| formula | space group | observed | method | remark | heat of formation [eV per atom] |
|---|---|---|---|---|---|
| molybdenum bromide MoBr₃ | R3̄c | MoBr3 (phase not stated): formation enthalpy = -283.7 kJ/mol, or -0.7351 eV/atom (298.15 K, equilibrium measurements) | hybrid DFT (HSE06) | not the ground state; doubtful: two programs disagree under PBEsol | -0.7 |
| HfSi₄C₃Ge₂ | Cm | - | hybrid DFT (HSE06) | - | 0.2 |